CoVO4 (C2/m) by PBEsol -> energy of formation -1.83 eV/atom
Ti2CrRh (P4/mmm) by r²SCAN+rVV10 -> density of states within about 0.2 eV of the Fermi level 0.759 states/eV per atom, mean Fermi velocity 3.312 10⁵ m/s
Sn5S6Se4 (Cm), In_{Sn} defect (next to 6 S), substituted fraction x = 1/10 by r²SCAN+D3(BJ)-ATM+SOC (remark: doubtful: it includes the strain energy of another functional's geometry) -> substitution energy 0.53 eV
TaNb6Ru7 (P-1), W_{Nb} defect (8-fold site), substituted fraction x = 1/12 by BEEF-vdW (remark: doubtful: it includes the strain energy of another functional's geometry) -> substitution energy 1.06 eV
K2CuAuCl2Br4 (I4/mmm) by r²SCANh -> calculated band gap 0.84 eV
ScHfN2 (P4/mmm), (110) surface, 11.2 Å film by LDA -> calculated band gap 0.00 eV
Sr3SbO6 (R-3), Hf substituting for Sr (site 1 of 2), 1 in 12 by r2SCAN -> density of states within about 0.4 eV of the Fermi level 0.580 states/eV per atom
Hf3Co4Ge2Si2 (Immm), neutral Ge_{Co} defect, 33-atom host supercell by r2SCAN -> density of states within about 0.4 eV of the Fermi level 0.466 states/eV per atom
Pd2BiTe3 (P-3m1), Se substituting for Te, 1 in 18 by HSE06 -> density of states within about 0.4 eV of the Fermi level 0.396 states/eV per atom
Pd2Au2AgCu2 (C2/m) by PBEsol (remark: without LO-TO splitting) -> top optical phonon 196 cm-1
CuIrS2, (11-20) surface slab, ≈14-Å-thick layer, indices in the ordered crystal's lattice basis by HSE06 -> calculated smallest direct gap 1.185 eV
RuIr2NiAl4 (P4mm), (110) surface, 4.2 Å film by BLYP -> density of states within about 0.2 eV of the Fermi level 0.793 states/eV per atom